Calculations on rhombohedral ordered InP0.5Sb0.5 [R3m] (cell parameters taken from In2PAs) with r²SCAN yield a Fermi-level density of states of 0.007 states/eV per atom.
Calculations on Ti2CN [P4/mmm] (+3% biaxial strain in the (001) plane, other dimensions held) with PBE yield a Fermi-level density of states of 0.357 states/eV per atom, a mean Fermi speed of 5.554 10⁵ m/s, an energy relative to the unstrained structure of 34.29 meV atom⁻¹ and a mean in-plane stress (negative in compression) of 16.81 GPa.
Calculations on 3R-tantalum(IV) sulfide with PBE+D3(BJ) yield a Fermi-level density of states of 0.773 states/eV per atom and a mean Fermi speed of 2.778 10⁵ m/s.
Calculations on orthorhombic In3Li2PbSn2 [Pmmm] (biaxial ε_∥ = +1.5%, (001) plane) with PBEsol yield a Fermi-level density of states of 0.443 states/eV per atom.
With PBE, we obtain for cubic CaGa5 [F-43m] (at 2 GPa) a Fermi-level density of states of 0.596 states/eV per atom.
Calculations on anti-CdI2-type tantalum hemicarbide (biaxial ε_∥ = -2.4%, (0001) plane) with PBE yield a Fermi-level density of states of 0.241 states/eV per atom.
With PBEsol, we obtain for rock-salt CdTe [Fm-3m] a Fermi-level density of states of 0.501 states/eV per atom, a mean Fermi speed of 5.479 10⁵ m/s, a Hill shear modulus of 21.94 GPa, an E_Hill of 58.24 GPa, an elastic stiffness c11 of 101.9 GPa and an elastic stiffness c12 of 33.29 GPa. As measured, CdTe (F-43m) has a shear modulus of 14.2 GPa and a Young's modulus of 37.3 GPa.
Calculations on tetragonal FeNi4Pt3 [I4/mmm] with PBE yield a Fermi-level density of states of 1.144 states/eV per atom and a largest on-site spin moment of 3.090 μB.
With PBE, we obtain for monoclinic HfNiSi4Ti2 [Pm] (at 10 GPa) a Fermi-level density of states of 0.505 states/eV per atom.
Calculations on rhombohedral AsBBiP [R3m] with r²SCAN yield a Fermi-level density of states of 0.170 states/eV per atom.
With LDA, we obtain for TaSnS4 [P2/m] (on the lattice of TaSnSe4) a Fermi-level density of states of 0.493 states/eV per atom.
With LDA, we obtain for tetragonal C2Mn7V [P4/mmm] (remark: doubtful) a Fermi-level density of states of 0.870 states/eV per atom, a largest on-site spin moment of 2.355 μB and a spin polarization near the Fermi level of 22.40 %.
With r2SCAN+rVV10, we obtain for hexagonal AlBSb2 [P-6m2] a Fermi-level density of states of 0.157 states/eV per atom and a mean Fermi speed of 3.136 10⁵ m/s.
Calculations on layered LiO2Ti [R-3m] with PBEsol yield a Fermi-level density of states of 0.377 states/eV per atom.
With r²SCAN, we obtain for hexagonal ISbZn2 [P-6m2] (at 0.5 GPa) a Fermi-level density of states of 0.240 states/eV per atom and a mean Fermi speed of 6.414 10⁵ m/s.
With rev-vdW-DF2, we obtain for orthorhombic CCr2MoN2 [Amm2] (at 2 GPa) a Fermi-level density of states of 0.575 states/eV per atom.
With PBEsol, we obtain for MnCoNi6 [P4/mmm] (-1.6% biaxial strain in the (001) plane) (remark: doubtful) a Fermi-level density of states of 1.114 states/eV per atom.
Calculations on CuBiH4 [Cmmm] (at 4 GPa) with rev-vdW-DF2 yield a Fermi-level density of states of 0.215 states/eV per atom.
Calculations on orthorhombic ordered PtGe0.5Si0.5 [Pmn21] (+2% (010) biaxial strain, out-of-plane dimension fixed) with PBEsol yield a Fermi-level density of states of 0.247 states/eV per atom, an energy relative to the unstrained structure of 14.65 meV atom⁻¹ and a mean in-plane stress (negative in compression) of 7.027 GPa.
Calculations on orthorhombic InLaPtSi2 [Pmm2] (+2% uniaxial deformation along [100]) with r²SCAN yield a Fermi-level density of states of 0.352 states/eV per atom.
With LDA, we obtain for cubic AuMn [Pm-3m] (remark: not the ground state) a Fermi-level density of states of 0.713 states/eV per atom, a mean Fermi speed of 5.596 10⁵ m/s, a spin polarization near the Fermi level of -52.25 % and a largest on-site spin moment of 3.634 μB. When AuMn (body-centred tetragonal, c/a < 1, P4/mmm) is measured, the ordered moment is 4.2 μB (for Mn).
With AM05, we obtain for hexagonal CoSb6Te2 [P-62m] a Fermi-level density of states of 0.630 states/eV per atom.
Calculations on hexagonal ordered Sn0.5Ge0.5 [P63mc] with PBE yield a Fermi-level density of states of 0.021 states/eV per atom.
With PBEsol, we obtain for cubic CdMoTa2 [Fm-3m] (remark: doubtful) a Fermi-level density of states of 0.202 states/eV per atom and a mean Fermi speed of 2.372 10⁵ m/s.